Simulation summary

[PBEsol on HSE06 geometries] 3C-SiC (F-43m, cubic), Rh_Si, 3C polytype, charge 0, spin 1/2, about C3v symmetry, nucleus: Rh with 4 C at 1.99 to 2.03 Å, part of the defect and with the most spin (remark: transition-metal guests' couplings missed their lab check; the orbital term is left out, and may be large): Fermi contact hyperfine coupling of ¹⁰³Rh = 3.26 MHz, anisotropic ¹⁰³Rh hyperfine constant b (A∥ = a + 2b) = -9.96 MHz
[HSE06] monoclinic ZrO2 (P21/c), interstitial O, net spin 1 μB at charge -1 and 0 μB at charge -2 (remark: one charge is never the lowest (negative U); the host also self-traps holes; such energies were too low in their lab check): vertical emission energy for radiative hole capture at charge state -2 = 0.54 eV, vertical photoionisation energy for hole release from charge state -1 = 3.95 eV
[HSE06] interstitial O near the Si2N2O/Si(001) interface, 8.2 Å into the Si from interface 1, bonded to 2 Si at charge 0 (remark: one site in one model): spin-only total magnetic moment of the supercell, charge state 0 = 0.00 μB, d_min of the O atom (bond to Si, q = 0) = 1.618 Å, IAO partial charge on O (charge state 0) = -0.92 e
[optB88-vdW//rev-vdW-DF2] Ta adatom on SiCl-precovered, Si-terminated TaSi2(10-12) (2.6 SiCl per nm²), slab cell with a surface area of 1.53 nm² (remark: the same calculation in rev-vdW-DF2 missed its lab check on clean surfaces): ΔEf (reference: Ta(s)) = 0.58 eV, adsorption energy relative to that on the clean surface (positive = destabilized) = -0.38 eV
[r²SCAN on r²SCAN+rVV10 geometries] Ge(100)-p(2×2) (clean, buckled dimers), C atom (bonded to 3 H and Si; one of 3 alike) of intact adsorbed SiHMe3, areal coverage of 0.78 per square nanometer: ground-state QTAIM charge of C = -0.80 e, Bader atomic charge q(C) in the core-hole final state, hole charge counted = -1.44 e, Bader electrons gained by the adsorbate upon core-hole creation (overestimates the charge transfer) = 0.16, difference between the highest and lowest initial-state C 1s shifts of like atoms = 0.15 eV
[RPBE//rev-vdW-DF2] H atom transfer from adsorbed COOH to the Al-terminated NiAl(100) surface, leaving CO2* (remark: not checked against measurements): ΔrE for separately adsorbed species = -0.80 eV
[PBEsol ΔSCF on r²SCAN+rVV10 geometries] β-Si3N4(0001) slab terminated by 6.0 NH2 and 6.0 NH per square nanometer of surface, Hf atom (in a molecule with no bond to the surface; bonded to O and 11 C) of intact adsorbed Hf(MeCp)2Me(OMe), areal coverage of 0.67 per square nanometer (remark: not checked against measurements; less sure for a transition metal in a compound): core-level Hf 4f7/2 binding-energy shift (relative to Hf bonded to O and 11 C in gaseous Hf(MeCp)2Me(OMe)) = -0.99 eV
[DD-PBE0 on HSE06 geometries] bixbyite Y2O3, Al_Y-Zr_Y associate, S = 1/2 center of charge 0 and roughly C1 symmetry, on one Y site coordinated by 6 O at 2.28 Å on average and another by 6 O at 2.28 Å on average: total aluminum spin population = 0.01 electrons, total oxygen spin population = 0.38 electrons, total yttrium spin population = 0.62 electrons, total zirconium spin population = 0.00 electrons